DFT (PBEsol) predicts that Y₃AlSi₆N₈O₆ in Cm has an average distance from the Al site to its 9 nearest neighbors of 2.433 angstrom.